DFT results

formula, symmetry, system, functional, remark, result
zinc-blende Si₀.₅Ge₀.₅, -, "Mnᵢ center, chemically ordered alloy, most stable configuration at every charge state", HSE06, the spin is unsure; a charge isn't stable at this strain; not checked against measurements, "ε(+1/0) − E_VBM at +2% (001) biaxial strain, lowest-energy orientation 0.846 eV"
C, Fd-3m, "Ir on C's site, in its lowest form at each charge", HSE06, it may have changed its form, "ε(0/-1) − E_VBM at +2% (001) biaxial strain, lowest-energy orientation 3.940 eV"
β-SiC, -, "Cr_Si center, most stable geometry for each charge state", HSE06, a charge isn't stable at this strain; not checked against measurements, "ε(+1/0) − E_VBM at +2% (001) biaxial strain, lowest-energy orientation -0.060 eV"